scalar-relativistic r2SCAN gives the isolated neutral He–Pd diatomic system (pair energy minus the sum of the isolated-atom energies, lowest state found) (remark: not checked against measurements) a pair potential V(r) at r = 0.3 Å of 811.8 eV, a pair potential V(r) at r = 0.35 Å of 562.4 eV, a pair potential V(r) at r = 0.4 Å of 395.1 eV, a pair potential V(r) at r = 0.45 Å of 281.8 eV, a pair potential V(r) at r = 0.5 Å of 204.2 eV and a pair potential V(r) at r = 0.6 Å of 112.4 eV.
scalar-relativistic r2SCAN gives an isolated pair of neutral W and Pt atoms (lowest electronic state found, relative to the separate atoms) (remark: not checked against measurements) a pair potential V(r) at r = 1 Å of 296.8 eV.
scalar-relativistic r2SCAN gives the isolated neutral Mn–Mo diatomic system (pair energy minus the sum of the isolated-atom energies, lowest state found) (remark: not checked against measurements) a pair potential V(r) at r = 0.25 Å of 10694.4 eV, a pair potential V(r) at r = 0.3 Å of 7007.6 eV, a pair potential V(r) at r = 0.35 Å of 4671.9 eV, a pair potential V(r) at r = 0.4 Å of 3254.1 eV, a pair potential V(r) at r = 0.45 Å of 2332.9 eV and a pair potential V(r) at r = 0.5 Å of 1706.0 eV.
scalar-relativistic PBE0 gives an isolated pair of neutral Cr and Tc atoms (lowest electronic state found, relative to the separate atoms) (remark: not checked against measurements) a pair potential V(r) at r = 0.25 Å of 10532.2 eV, a pair potential V(r) at r = 0.3 Å of 6922.3 eV, a pair potential V(r) at r = 0.35 Å of 4619.1 eV, a pair potential V(r) at r = 0.4 Å of 3218.8 eV, a pair potential V(r) at r = 0.45 Å of 2309.5 eV and a pair potential V(r) at r = 0.5 Å of 1691.5 eV.
scalar-relativistic CCSD(T) gives the isolated neutral Mn–Nb diatomic system (pair energy minus the sum of the isolated-atom energies, lowest state found) (remark: not checked against measurements) a pair potential V(r) at r = 0.8 Å of 289.6 eV, a pair potential V(r) at r = 0.9 Å of 163.3 eV, a pair potential V(r) at r = 1 Å of 93.66 eV and a pair potential V(r) at r = 1.8 Å of -1.248 eV.
scalar-relativistic Hartree-Fock gives the isolated neutral He–Si diatomic system (pair energy minus the sum of the isolated-atom energies, lowest state found) (remark: not checked against measurements) a pair potential V(r) at r = 1.2 Å of 3.775 eV, a pair potential V(r) at r = 1.3 Å of 2.586 eV, a pair potential V(r) at r = 1.4 Å of 1.843 eV, a pair potential V(r) at r = 1.5 Å of 1.357 eV, a pair potential V(r) at r = 1.6 Å of 1.022 eV and a pair potential V(r) at r = 1.8 Å of 0.598 eV.
scalar-relativistic LDA gives an isolated pair of neutral Zn and Re atoms (lowest electronic state found, relative to the separate atoms) (remark: not checked against measurements; lacks spin-orbit coupling, which matters here) a pair potential V(r) at r = 1 Å of 160.2 eV, a pair potential V(r) at r = 1.1 Å of 100.0 eV, a pair potential V(r) at r = 1.2 Å of 63.18 eV, a pair potential V(r) at r = 1.3 Å of 40.43 eV, a pair potential V(r) at r = 1.4 Å of 26.03 eV and a pair potential V(r) at r = 1.5 Å of 16.56 eV.
scalar-relativistic r2SCAN predicts that the isolated neutral Zr–Cd diatomic system (pair energy minus the sum of the isolated-atom energies, lowest state found) (remark: not checked against measurements) has a pair potential V(r) at r = 0.7 Å of 954.6 eV, a pair potential V(r) at r = 0.8 Å of 567.0 eV, a pair potential V(r) at r = 0.9 Å of 342.9 eV and a pair potential V(r) at r = 1 Å of 214.8 eV.
scalar-relativistic ωB97M-V predicts that the isolated neutral Ti–Nb diatomic system (pair energy minus the sum of the isolated-atom energies, lowest state found) (remark: not checked against measurements) has a pair potential V(r) at r = 0.6 Å of 879.5 eV, a pair potential V(r) at r = 0.7 Å of 520.7 eV, a pair potential V(r) at r = 0.8 Å of 303.6 eV, a pair potential V(r) at r = 0.9 Å of 179.0 eV, a pair potential V(r) at r = 1 Å of 108.8 eV and a pair potential V(r) at r = 1.1 Å of 65.55 eV.
scalar-relativistic CCSD(T) gives the isolated neutral K–Br diatomic system (pair energy minus the sum of the isolated-atom energies, lowest state found) (remark: not checked against measurements) a pair potential V(r) at r = 1.5 Å of 21.14 eV, a pair potential V(r) at r = 1.6 Å of 14.55 eV, a pair potential V(r) at r = 1.8 Å of 5.762 eV, a pair potential V(r) at r = 2 Å of 0.815 eV, a pair potential V(r) at r = 2.2 Å of -1.830 eV and a pair potential V(r) at r = 2.4 Å of -3.138 eV.
scalar-relativistic MP2 gives the isolated neutral Cr–Os diatomic system (pair energy minus the sum of the isolated-atom energies, lowest state found) (remark: not checked against measurements) a pair potential V(r) at r = 0.9 Å of 216.6 eV.
scalar-relativistic ωB97M-V gives the isolated neutral Ir–Hg diatomic system (pair energy minus the sum of the isolated-atom energies, lowest state found) (remark: not checked against measurements) a pair potential V(r) at r = 0.45 Å of 8065.6 eV, a pair potential V(r) at r = 0.5 Å of 5591.4 eV, a pair potential V(r) at r = 0.6 Å of 2891.9 eV, a pair potential V(r) at r = 0.7 Å of 1612.9 eV, a pair potential V(r) at r = 0.8 Å of 938.7 eV and a pair potential V(r) at r = 0.9 Å of 564.4 eV.
scalar-relativistic LDA gives the isolated neutral Cd–In diatomic system (pair energy minus the sum of the isolated-atom energies, lowest state found) (remark: not checked against measurements) a pair potential V(r) at r = 1.4 Å of 47.90 eV, a pair potential V(r) at r = 1.5 Å of 31.16 eV, a pair potential V(r) at r = 1.6 Å of 20.18 eV, a pair potential V(r) at r = 1.8 Å of 8.308 eV, a pair potential V(r) at r = 2 Å of 3.124 eV and a pair potential V(r) at r = 2.2 Å of 0.835 eV.
scalar-relativistic Hartree-Fock predicts that an isolated pair of neutral Y and Te atoms (lowest electronic state found, relative to the separate atoms) (remark: not checked against measurements) has a pair potential V(r) at r = 0.8 Å of 615.9 eV, a pair potential V(r) at r = 0.9 Å of 389.1 eV, a pair potential V(r) at r = 1 Å of 257.7 eV, a pair potential V(r) at r = 1.1 Å of 176.0 eV, a pair potential V(r) at r = 1.2 Å of 121.8 eV and a pair potential V(r) at r = 1.3 Å of 84.75 eV.
scalar-relativistic CCSD(T) predicts that the isolated neutral Ne–W diatomic system (pair energy minus the sum of the isolated-atom energies, lowest state found) (remark: not checked against measurements; lacks spin-orbit coupling, which matters here) has a pair potential V(r) at r = 0.8 Å of 194.2 eV, a pair potential V(r) at r = 0.9 Å of 120.3 eV, a pair potential V(r) at r = 1 Å of 76.90 eV, a pair potential V(r) at r = 1.1 Å of 49.99 eV, a pair potential V(r) at r = 1.2 Å of 32.90 eV and a pair potential V(r) at r = 1.3 Å of 21.64 eV.
scalar-relativistic PBE0 predicts that an isolated pair of neutral O and Y atoms (lowest electronic state found, relative to the separate atoms) (remark: not checked against measurements) has a pair potential V(r) at r = 0.45 Å of 882.7 eV, a pair potential V(r) at r = 0.5 Å of 657.3 eV, a pair potential V(r) at r = 0.6 Å of 380.3 eV, a pair potential V(r) at r = 0.7 Å of 220.1 eV, a pair potential V(r) at r = 0.8 Å of 125.2 eV and a pair potential V(r) at r = 0.9 Å of 70.00 eV.
scalar-relativistic r2SCAN predicts that the isolated neutral Ca–In diatomic system (pair energy minus the sum of the isolated-atom energies, lowest state found) (remark: not checked against measurements) has a pair potential V(r) at r = 1.2 Å of 70.45 eV, a pair potential V(r) at r = 1.3 Å of 48.79 eV, a pair potential V(r) at r = 1.4 Å of 33.88 eV, a pair potential V(r) at r = 1.5 Å of 23.63 eV, a pair potential V(r) at r = 1.6 Å of 16.53 eV and a pair potential V(r) at r = 1.8 Å of 8.101 eV.
scalar-relativistic r2SCAN gives the isolated neutral Sb–W diatomic system (pair energy minus the sum of the isolated-atom energies, lowest state found) (remark: not checked against measurements; lacks spin-orbit coupling, which matters here) a pair potential V(r) at r = 1.1 Å of 189.4 eV, a pair potential V(r) at r = 1.2 Å of 124.7 eV, a pair potential V(r) at r = 1.3 Å of 82.52 eV, a pair potential V(r) at r = 1.4 Å of 54.72 eV, a pair potential V(r) at r = 1.5 Å of 36.11 eV and a pair potential V(r) at r = 1.6 Å of 23.02 eV.
scalar-relativistic PBE0 gives the isolated neutral V–Cd diatomic system (pair energy minus the sum of the isolated-atom energies, lowest state found) (remark: not checked against measurements) a pair potential V(r) at r = 1.2 Å of 62.18 eV, a pair potential V(r) at r = 1.3 Å of 41.89 eV, a pair potential V(r) at r = 1.4 Å of 28.23 eV, a pair potential V(r) at r = 1.5 Å of 19.15 eV, a pair potential V(r) at r = 1.6 Å of 13.07 eV and a pair potential V(r) at r = 1.8 Å of 6.107 eV.
scalar-relativistic r2SCAN gives an isolated Li⁰–Li⁰ atom pair (pair energy minus the sum of the isolated-atom energies, lowest state found) (remark: not checked against measurements) a pair potential V(r) at r = 0.25 Å of 202.8 eV, a pair potential V(r) at r = 0.3 Å of 147.4 eV, a pair potential V(r) at r = 0.35 Å of 109.6 eV, a pair potential V(r) at r = 0.4 Å of 82.60 eV, a pair potential V(r) at r = 0.45 Å of 62.90 eV and a pair potential V(r) at r = 0.5 Å of 48.30 eV.
scalar-relativistic PBE0 predicts that the isolated neutral Si–V diatomic system (pair energy minus the sum of the isolated-atom energies, lowest state found) (remark: not checked against measurements) has a pair potential V(r) at r = 1.6 Å of 2.815 eV, a pair potential V(r) at r = 1.8 Å of -0.219 eV and a pair potential V(r) at r = 2 Å of -1.420 eV.
scalar-relativistic ωB97M-V predicts that the isolated neutral C–Fe diatomic system (pair energy minus the sum of the isolated-atom energies, lowest state found) (remark: not checked against measurements) has a pair potential V(r) at r = 1.4 Å of -2.441 eV.
scalar-relativistic r2SCAN gives an isolated pair of neutral Ga and Hg atoms (lowest electronic state found, relative to the separate atoms) (remark: not checked against measurements) a pair potential V(r) at r = 2.4 Å of -0.167 eV and a pair potential V(r) at r = 2.6 Å of -0.343 eV.
scalar-relativistic CCSD(T) gives the isolated neutral K–Fe diatomic system (pair energy minus the sum of the isolated-atom energies, lowest state found) (remark: not checked against measurements) a pair potential V(r) at r = 0.5 Å of 953.0 eV, a pair potential V(r) at r = 0.6 Å of 530.8 eV, a pair potential V(r) at r = 0.7 Å of 289.4 eV, a pair potential V(r) at r = 0.8 Å of 167.6 eV, a pair potential V(r) at r = 0.9 Å of 104.0 eV and a pair potential V(r) at r = 1 Å of 67.63 eV.